First-principles data

compound  symmetry  functional  result
SrSc$_{2}$Pt$_{3}$  No. 123  DFT-r2SCAN  average volume of strontium atoms by Bader partitioning 17.9 Å^3; average volume of scandium atoms by Bader partitioning 10.0 Å^3; average volume of platinum atoms by Bader partitioning 27.0 Å^3
K$_{2}$Pt(CN)$_{6}$  No. 162  DFT-r2SCAN  average volume of potassium atoms by Bader partitioning 21.5 Å^3; average volume of platinum atoms by Bader partitioning 14.4 Å^3; average volume of carbon atoms by Bader partitioning 11.3 Å^3; average volume of nitrogen atoms by Bader partitioning 24.4 Å^3
BaAgGa  No. 12  DFT-r2SCAN  average volume of barium atoms by Bader partitioning 29.1 Å^3; average volume of silver atoms by Bader partitioning 29.0 Å^3; average volume of gallium atoms by Bader partitioning 25.4 Å^3
CrPd4Cu3  P4/mmm  DFT-r2SCAN  average volume of chromium atoms by Bader partitioning 10.4 Å^3; average volume of palladium atoms by Bader partitioning 16.2 Å^3; average volume of copper atoms by Bader partitioning 11.1 Å^3
MnRu$_{5}$Al$_{6}$  No. 71  DFT-r2SCAN  average volume of manganese atoms by Bader partitioning 13.1 Å^3; average volume of ruthenium atoms by Bader partitioning 23.0 Å^3; average volume of aluminum atoms by Bader partitioning 5.5 Å^3
Rb$_{4}$PbU$_{3}$O$_{12}$  No. 229  DFT-r2SCAN  average volume of rubidium atoms by Bader partitioning 23.3 Å^3; average volume of lead atoms by Bader partitioning 20.3 Å^3; average volume of uranium atoms by Bader partitioning 14.4 Å^3; average volume of oxygen atoms by Bader partitioning 15.2 Å^3
C13H19F2NO5  P-1  r²SCAN+rVV10  average volume of carbon atoms by Bader partitioning 7.8 Å^3; average volume of hydrogen atoms by Bader partitioning 6.1 Å^3; average volume of oxygen atoms by Bader partitioning 16.6 Å^3; average volume of nitrogen atoms by Bader partitioning 14.6 Å^3; average volume of fluorine atoms by Bader partitioning 14.7 Å^3
ordered Hg$_{0.8}$Zn$_{0.2}$Te  No. 160  r²SCAN+rVV10  average volume of mercury atoms by Bader partitioning 29.6 Å^3; average volume of zinc atoms by Bader partitioning 18.3 Å^3; average volume of tellurium atoms by Bader partitioning 39.5 Å^3
ThPa$_{2}$O$_{7}$  No. 166  DFT-r2SCAN  average volume of thorium atoms by Bader partitioning 16.8 Å^3; average volume of protactinium atoms by Bader partitioning 15.3 Å^3; average volume of oxygen atoms by Bader partitioning 13.1 Å^3
Ni$_{3}$Zn$_{5}$  No. 139  DFT-r2SCAN  average volume of nickel atoms by Bader partitioning 12.4 Å^3; average volume of zinc atoms by Bader partitioning 11.9 Å^3
Ag$_{6}$GaSb  No. 123  DFT-r2SCAN  average volume of silver atoms by Bader partitioning 17.8 Å^3; average volume of gallium atoms by Bader partitioning 15.8 Å^3; average volume of antimony atoms by Bader partitioning 22.9 Å^3
Y$_{2}$Zr  No. 139  DFT-r2SCAN  average volume of yttrium atoms by Bader partitioning 25.6 Å^3; average volume of zirconium atoms by Bader partitioning 38.2 Å^3
K$_{6}$MgO$_{4}$  No. 186  DFT-r2SCAN  average volume of potassium atoms by Bader partitioning 19.5 Å^3; average volume of magnesium atoms by Bader partitioning 5.2 Å^3; average volume of oxygen atoms by Bader partitioning 19.9 Å^3
Pr$_{4}$NS$_{3}$Cl$_{3}$  No. 186  DFT-r2SCAN  average volume of praseodymium atoms by Bader partitioning 19.5 Å^3; average volume of nitrogen atoms by Bader partitioning 14.8 Å^3; average volume of sulfur atoms by Bader partitioning 27.8 Å^3; average volume of chlorine atoms by Bader partitioning 29.7 Å^3
Ca$_{2}$Cu$_{4}$InSn$_{3}$  No. 115  DFT-r2SCAN  average volume of calcium atoms by Bader partitioning 14.9 Å^3; average volume of copper atoms by Bader partitioning 18.4 Å^3; average volume of indium atoms by Bader partitioning 23.6 Å^3; average volume of tin atoms by Bader partitioning 27.0 Å^3
CaHo$_{2}$S$_{4}$  No. 62  DFT-r2SCAN  average volume of calcium atoms by Bader partitioning 13.7 Å^3; average volume of holmium atoms by Bader partitioning 15.2 Å^3; average volume of sulfur atoms by Bader partitioning 29.9 Å^3